First-principles data

1. Li2FeP4O12 (Pc), ion: Li, by: vacancy, directions: 1: HSE06 (on a learned potential's structures, which DFT didn't relax again where its forces were small, with any size correction from that potential's own relaxations, and in HSE06's lattice) (remark: here with no correction for the supercell's size) HSE06 migration energy for vacancy-mediated Li diffusion along the most favorable pathway 1.01 eV